{"formula": "gas-phase dissociative electron attachment e⁻ + Ge(hmds)(OH) → Ge(hmds) + OH⁻", "case": "hmds: bis(trimethylsilyl)amido", "xc": "ωB97M-V//ωB97X-D3(BJ)", "remark": "not checked against measurements", "thermodynamic threshold energy at 0 K [eV]": 2.67}
{"formula": "gas-phase electron-impact dissociative ionization BCl2(NC4H8) + e⁻ → Cl⁺ + BCl(NC4H8) + 2e⁻", "case": "ligand: pyrrolidino", "xc": "PBE0-D3(BJ)//ωB97X-D3(BJ)", "remark": "not checked against measurements", "thermodynamic threshold energy at 0 K [eV]": 18.10}
{"formula": "ionizing electron–Si(NiPr2) collision yielding neutral Si, a rearranged NiPr2 cation and 2 free electrons in the gas phase", "xc": "CCSD(T)//ωB97X-D3(BJ)", "remark": "not checked against measurements", "thermodynamic threshold energy at 0 K [eV]": 8.56}
{"formula": "the gas-phase dissociative electron attachment e⁻ + Ga(OH)(Me-amd)2 → Ga(Me-amd)2⁻ (rearranged) + OH", "case": "Me-amd: N,N'-dimethylacetamidinato", "xc": "ωB97M-V//ωB97X-D3(BJ)", "remark": "not checked against measurements", "thermodynamic threshold energy at 0 K [eV]": 3.24}